AlVO4 (aluminum vanadate) (P3121, #152) / DD-RSH-CAM / calculated band gap: 7.9 eV
BaCHF2 (P-3, #147) / HSE06 / calculated band gap: 5.0 eV
KTiO2(OH)·H2O (P1, #1) / HSE06 / calculated band gap: 5.6 eV
Cu15B16Se31(OH) (P1) / r2SCANh / calculated band gap: 1.8 eV
AgPS (Pnma, #62) / HSE06 / calculated band gap: 0.9 eV
BeSi4O9 (C2) / r2SCAN / calculated band gap: 6.5 eV
Rb2Si4O9 (P63/m, #176) / an optimally tuned hybrid with spin-orbit coupling / calculated band gap: 8.6 eV
PbAl2O4 (lead aluminate) (Ama2, #40) / DD-r2SCANH with spin-orbit coupling / calculated band gap: 6.3 eV
Na2CN2 (disodium cyanamide) (C2/m, #12) / GW (G0W0 from r2SCAN) / calculated band gap: 6.1 eV
SnCdBr4 (C2/m, #12) / HSE06 / calculated band gap: 3.0 eV
In5Ru8Hf5 (C2/m, #12) / r2SCAN / calculated band gap: 0.0 eV
BiO(NO3) (bismuthyl nitrate) (P-1, #2) / optB86b-vdW / calculated band gap: 2.9 eV
In10Cd4CuAg5Li4S24 (P-4, #81) / DD-r2SCANH with spin-orbit coupling / calculated band gap: 1.1 eV
AgSO4 (silver(II) sulfate) (P21/m, #11) / HSE06 / calculated band gap: 1.9 eV
Ba4Cd4Ge19 (I-43m) / r2SCAN / calculated band gap: 0.3 eV
Pt4Ho5 (Pnma, #62) / r2SCAN (remark: 4f levels left out) / calculated band gap: 0.0 eV